Calculated properties

According to r2SCAN+rVV10, butylsilane adsorbed on amorphous SiO₂ surface with an OH density of 4.1 nm⁻² (lateral cell area: 1.45 nm²) (remark: one patch of a glass that a learned potential made; the slab has a lower form) has an interatomic distance of the closest molecule–surface hydrogen–hydrogen pair of 1.78 Å and a Bader charge of the adsorbate of 0.04 e.

According to r2SCAN+rVV10, bis(cyclopentadienyl)dihydridomolybdenum adsorbed on AlN(0001) with three NH₂ and one NH₃ per four surface Al atoms (lateral cell area: 1.00 nm²) (remark: the polar slab has an unscreened field) has an interatomic distance of the closest molecule–surface hydrogen–hydrogen pair of 2.23 Å and a Bader charge of the adsorbate of 0.01 e.